formula; space group; system; theory; remark; E_form [eV]
Pd₆GeSi₂; P3, trigonal; neutral missing Si atom (site 1 of 2), 27-atom cell, from the pure elements; SCAN; doubtful: it includes the strain energy of another functional's geometry; 3.03